Simulation summary

According to DFT (PBEsol), the (11-20) face of calcium oxide (CaO) (P6_3/mmc) (film thickness 9.9 Å) has an IP of 3.90 eV. At the r²SCAN+SOC level, a Ga dopant on a Sn site (site 3 of 3) in NbSn3S7Se (P3m1) (1 out of 9) shows an electronic density of states near the Fermi level (within about 0.4 eV) of 0.375 states/eV per atom. According to TASK, Y2TaBiO8 (I-4m2) (remark: doubtful) has a conduction-band effective mass of 0.99 m0. According to DFT (PBEsol), a Pb dopant on a Ru site in WC-type ruthenium monoboride (1 out of 18) has a ΔE_sub of 6.15 eV.